{"formula": "Al5O3(PO4)3", "sg": "C2, #5", "xc": "r2SCAN", "static dielectric constant": 4.8}
{"formula": "Ba8Hf3Zr5O24", "sg": "R-3m, #166", "xc": "r2SCAN", "static dielectric constant": 46.9}